First-principles data

According to ωB97M-V/C-PCM//B3LYP-D4, the aqueous cleavage of the Ga-O bond of Ga(OH)2(H2O)-OZn(OH)(H2O)2 (a cluster model of an oxide of In, Ga, Zn or Sn, such as IGZO or ITO) by HF with H3O⁺ (3 further explicit waters, etchant at 1 mol/L, its parts already together, a path on which the metal first binds the new group) (remark: this method missed its lab check; the metal has fewer neighbors than in many solids, so may react far more easily than its film; the metal may hold too few waters; ωB97M-V's barriers on metals are below measured ones; forms with a further bridge, which can be much lower, were left out) has a Gibbs energy barrier at 25 °C (largest rise from the reactants or any minimum reached first) of 56.9 kJ/mol and a log10 of the Eyring rate per bond in s⁻¹ (25 °C, 1 mol/L of preassociated etchant) of 2.8.